Calculated properties

Task: estimate the rev-vdW-DF2 result for Co(0001) with adsorbed CH<sub>3</sub>CHO.
Answer: shortest bond from adsorbate C to surface Co 1.99 Å, shortest bond from adsorbate O to surface Co 2.01 Å, longest C-H bond length within the adsorbate 1.11 Å, C-C bond length within the adsorbate 1.50 Å and C-O bond length within the adsorbate 1.38 Å

Task: estimate the B2GP-PLYP-D3(BJ)//ωB97X-D3(BJ) result for the loss of Br⁻ from ZrBr<sub>2</sub> on gas-phase electron attachment to leave neutral ZrBr (remark: not checked against measurements; a ground state's spin is unsure).
Answer: thermochemical threshold energy at 0 K 1.57 eV

Q: What does HSE06-D3(BJ)//r²SCAN+rVV10 give for the reaction MoO2Cl* + H2 → (MoO2Cl·H2)* (with its H-H bond parted) on hydroxylated monoclinic ZrO2(-111), with 4.5 bridging OH per nm², carrying the product of O-H* + MoO2Cl2 → O-MoO2Cl* + HCl (1.33 nm² surface unit cell) (remark: not checked against measurements; the precursor's own reaction is doubtful)?
A: The activation barrier (from the adsorbed state) is 1.71 eV and the transition-state energy (relative to the separated reactants) is 1.51 eV.

Q: What does DFT-HSE06 give for beryllium-doped wurtzite ZnO (50% of cation sites) (unstressed single-domain crystal, disorder represented by a single Zn<sub>24</sub>Be<sub>24</sub>O<sub>48</sub> quasirandom cell) (remark: the same calculation in r2SCAN+rVV10 missed its lab check; functionals disagree widely)?
A: The piezoelectric constant d33 is 1.2 pm/V and the piezoelectric constant d33,f of a clamped film (along c) is -0.58 pm/V.

Q: What does DFT-HSE06 give for an adatom of N on free-standing monolayer 1T-HfS2 (remark: the same atoms are lower as another defect; not checked against measurements)?
A: The formation energy when neutral (from N2 gas) is 3.40 eV.

Task: estimate the r²SCAN+rVV10//rev-vdW-DF2 result for N(CH<sub>3</sub>)<sub>2</sub> adsorbed on C49 TiSi<sub>2</sub>(021) with Si termination (a < c < b setting) (remark: the same calculation in rev-vdW-DF2 missed its lab check).
Answer: formation energy (against CH4(g), NH3(g) and H2(g)) 0.82 eV

Task: estimate the DFT-HSE06 result for N on S's site beside a vacancy of S in the same plane in free-standing monolayer 2H-WS2 (remark: not checked against measurements).
Answer: binding energy (positive if they attract) (between neutral defects) 0.05 eV

Q: What does CCSD(T)//ωB97X-D3(BJ) give for the dissociative ionization channel e⁻ + GeH<sub>2</sub>F → GeH<sub>2</sub>⁺ + F + 2e⁻ (gas phase, cation as an ion–neutral complex) (remark: not checked against measurements)?
A: The thermochemical threshold energy at 0 K is 13.08 eV.

Q: What does HSE06-D3(BJ)//r²SCAN+rVV10 give for the reaction Mo(NtBu)2(NMe2)2 → Mo(NtBu)2(NMe2)* + NMe2* (Mo(NtBu)2(NMe2)2 = bis(tert-butylimido)bis(dimethylamido)molybdenum) on model native oxide of Mo: a-MoO<sub>3</sub>, 4.1 OH nm⁻² (1.46 nm² surface unit cell) (remark: r2SCAN+rVV10 missed its lab check on barriers; from a constrained structure, not a true saddle; one patch of a glass that a learned potential made)?
A: The transition-state energy (relative to the separated reactants) is -0.67 eV.

Q: What does DFT-r2SCAN give for Co<sub>i</sub> migration in hafnium (Hf) (#194) (remark: not checked against measurements; a lower path may be missing)?
A: The solution energy at the highest saddle (against bulk Co) is 1.62 eV.

Task: estimate the RPBE result for OH adsorbed on θ-TaN(0001) terminated by a complete layer of NH at the sites of the next N (undissociated, 1.12 molecules/nm²) (remark: an idealized termination; at best metastable, as a reacted form is lower in r2SCAN+rVV10; a bond of the surface opens).
Answer: shortest bond from adsorbate O to surface Ta 1.99 Å

Q: What does PBEsol + Boltzmann transport with a constant mean free path give for La<sub>3</sub>In<sub>4</sub>Ge (#140) (r2SCAN-relaxed structure) (remark: not checked against measurements)?
A: The transverse orbital magnetoresistance Δρ/ρ (averaged over three axes, with field times mean free path at 100 T nm) is 5.9 %, the transverse orbital magnetoresistance Δρ/ρ (averaged over three axes, with field times mean free path at 1000 T nm) is 100 %, the longitudinal orbital magnetoresistance Δρ/ρ (averaged over three axes, with field times mean free path at 100 T nm) is 3.6 % and the longitudinal orbital magnetoresistance Δρ/ρ (averaged over three axes, with field times mean free path at 1000 T nm) is 40 %.

Task: estimate the DFT (LDA) result for Pca2₁ Hf<sub>0.25</sub>Zr<sub>0.75</sub>O<sub>2</sub> with 6.25% Ba on cation sites, compensated by vacancies on 3.12% of O sites (zero stress, one Zr<sub>23</sub>Hf<sub>7</sub>Ba<sub>2</sub>O<sub>62</sub> special quasirandom structure (SQS)) (remark: not checked against measurements).
Answer: Hill bulk modulus 192 GPa and Hill shear modulus 96 GPa

Q: What does detailed balance with unit sticking on r²SCAN+rVV10//rev-vdW-DF2 give for TaF<sub>3</sub> adsorbed on the (110) facet of Al<sub>3</sub>Ta with Al as the terminating layer (remark: the same calculation in rev-vdW-DF2 missed its lab check on binding energies)?
A: The log10 of the desorption rate constant in s⁻¹ (200 °C) is -20.6, the log10 of the desorption rate constant in s⁻¹ (300 °C) is -14.0 and the log10 of the desorption rate constant in s⁻¹ (400 °C) is -9.4.

Q: What does transition-state theory on HSE06-D3(BJ)//r²SCAN+rVV10 give for bis(tert-butylimido)bis(dimethylamido)molybdenum adsorbed on a full inhibitor layer of bis(dimethylamino)dimethylsilane (bound by SiMe2(NMe2)2 + H* → SiC4H12N* + C2H7N; 2.1 per nm²) on a-SiO<sub>2</sub> slab with 4.1 surface OH per nm² (1.45 nm² surface unit cell, gas-phase pressure of 10 Pa) (remark: not checked against measurements; one patch of a glass that a learned potential made; the slab has a lower form; with estimated vibrations)?
A: The log10 of the equilibrium fractional coverage by the intact molecule, ignoring reactions (250 °C) is -8.3.

Q: What does r²SCAN+rVV10 give for a free-standing (0001) film of 6 cation layers cut from wurtzite (P63mc) AlN (2×2 cell, with 3 × (Cl⁻ added on the positive face and H⁺ added on the negative face) per 33 Å² cell) (remark: not checked against measurements)?
A: The change from the bulk in the spacing between cation layers 1 and 2 (counted from the polarization's positive face) is 1.3 %, the change from the bulk in the spacing between cation layers 2 and 3 (counted from the polarization's positive face) is 0.4 %, the change from the bulk in the spacing between cation layers 3 and 4 (counted from the polarization's positive face) is 0.4 %, the change from the bulk in the spacing between cation layers 4 and 5 (counted from the polarization's positive face) is 0.5 % and the change from the bulk in the spacing between cation layers 5 and 6 (counted from the polarization's positive face) is 0.6 %.